Rh8Ni [I4/mmm] was studied in HISS, where its D(E) averaged from about 0.2 eV below to about 0.2 eV above E_F equals 0.948 states/eV per atom. Within DFT-r2SCAN, the (110) surface of RhCu5 [P4/mmm] (7.3 Å film) is found to have a computed band-gap energy of 0.00 eV. Within MACE-MPA-0 (machine-learned potential), Pd5Ni [R32] is found to have an elastic constant C44 of 41.64 GPa, a polycrystalline Poisson's ratio ν (Hill average) of 0.358, a speed of sound (longitudinal, polycrystalline) of 4.387 km/s, a polycrystalline shear wave velocity of 2.063 km/s and a Debye temperature (elastic) of 281.2 K. A neutral Mo monovacancy (V(Mo)) (site 1 of 3) in WMo7 [R-3m] (32 atoms per supercell) was studied in DFT-r2SCAN, where its average outward breathing displacement of the defect's nearest neighbours equals -0.010 Å and its maximum atomic displacement in the host lattice equals 0.031 Å. Within DFT-HSE06, the (010) face of Bi3SbSe6 [P2_1/m] (8.2 Å slab) is found to have a computed smallest valence-to-conduction band gap at the same k-point of 1.980 eV. The (10-10) surface of CaCu2Al [P63/mmc] (10.9 Å film) was studied in DFT-HSE06, where its work function equals 3.19 eV. titania [C2/c] was studied in DFT-PBEsol, where its m_e* equals 1.41 mₑ. As measured, TiO2 (anatase, I41/amd) has an electron mass of 1 m_e (approximate). A neutral S monovacancy (V(S)) (site 1 of 4) in Cd8S4SeTe3 [P1] (32 atoms per supercell) was studied in DFT-HSE06, where its computed maximum bandgap in the neighbourhood of the Fermi energy equals 1.238 eV and its computed ε(lowest unoccupied) − ε(highest occupied) equals 1.238 eV.